{"formula": "Hf5Ru4In (110)", "sg": "P4/mmm, #123", "case": "film thickness 9.0 Å", "xc": "r2SCAN+SOC", "calculated band gap [eV]": 0.00}